Computed values

Within LAK on r2SCAN geometries, a Ga atom (bonded to 4 O; 3.95 Å from the defect) at an O vacancy (charge 0; the missing O was bonded to 3 In and 1 Zn; nearest metals Zn at 1.6 Å, In at 2.0 Å, In at 2.3 Å, In at 2.5 Å and Zn at 3.0 Å) in amorphous InGaZnO4 (remark: such values missed their lab check; a learned potential made the glass) is found to have a C_Q(⁷¹Ga) of 11.9 MHz.